DFT results

1. Mg3MnNi8 (R3m): r2SCAN volume 12.6 Å3/atom
2. Cu2ZnIn2S5 (C2221): DD-r²SCANH with spin-orbit coupling computed band gap Eg 1.46 eV
3. GaMnCuS3 (Cm, no. 8): r2SCAN volume 19.5 Å3/atom
4. orthorhombic TiYO3(201) surface: r2SCAN (remark: may be polar) E_surf 1.53 J/m²
5. Sn2Hf6As (P-62m, no. 189): r2SCAN ρ 12.21 g cm⁻³, energy relative to competing phases -9 meV/atom, atomization energy per atom 5.91 eV/atom, DOS at EF 0.30 per eV per atom
6. PdRb3O2 (P41212, no. 92): r2SCAN formation energy -0.99 eV/atom
7. Hf3Ga2 (P4/mbm): r2SCAN volume 19.1 Å3/atom
8. perovskite UKO3, temperature: 300: HSE06 (remark: without scattering by spins) phonon thermal conductivity in the direction of highest conductivity at room temperature from HSE06 Boltzmann transport calculations 6.55 W m⁻¹ K⁻¹, mean lattice contribution to the thermal conductivity at room temperature with all elements monoisotopic (Boltzmann equation, HSE06) 6.56 W m⁻¹ K⁻¹, κph(300 K) along a from HSE06 Boltzmann transport calculations 6.55 W m⁻¹ K⁻¹, κ_lat along the b axis at room temperature from the phonon Boltzmann equation in HSE06 6.55 W m⁻¹ K⁻¹, lattice part of the thermal conductivity parallel to c at room temperature (Boltzmann transport theory, HSE06 hybrid DFT) 6.55 W m⁻¹ K⁻¹
9. Dy2Te4O11(201) surface (C2/c, no. 15): r2SCAN E_surf 0.49 J/m²
10. AlGaCu2S4 (I-4, no. 82), temperature: 300: Boltzmann equation in PBEsol PBEsol-BTE ⟨κ_lat⟩ at room temperature 10.86 W m⁻¹ K⁻¹, lattice thermal conductivity along the least conductive direction at room temperature (BTE, PBEsol) 10.46 W m⁻¹ K⁻¹, lattice thermal conductivity anisotropy κ_max/κ_min at room temperature (PBEsol, BTE) 1.06, average phonon linewidth-to-frequency ratio at room temperature from the Boltzmann transport equation with PBEsol 2.70 %, κC/(κP + κC) at room temperature (PBEsol phonon BTE) 1.00 %
11. OsZr5 (C2/m, no. 12): r2SCAN intermediate-to-maximum principal plasma frequency ratio 0.74, solar absorption efficiency of a flat surface 40 %, luminous transmittance in daylight (200 nm film) 0.00 %, plasmonic quality factor −ε1/ε2 at 555 nm 0.00, reflectivity R(λ = 555 nm) 53 %, polarised reflectance contrast ΔR at 555 nm 3 points
12. Fe3Al8 (C2/c), (201) surface: r²SCAN+rVV10 E_vac − EF 4.47 eV
13. InPF6(3-2-12) surface (R-3, no. 148): r²SCAN+rVV10 E_surf 0.22 J/m²
14. NiY2P2(10-12) surface (P63/mmc, no. 194), no spin: r2SCAN E_vac − EF 2.99 eV
15. scheelite-type Mo2SmLiO8 (I-4, no. 82): r2SCAN (remark: 4f moments left out) magnetic moment per atom 0.00 μB/atom
16. Tl2SiSe3 (P-1, no. 2): r²SCAN+rVV10 shear modulus 9 GPa, Young modulus 24 GPa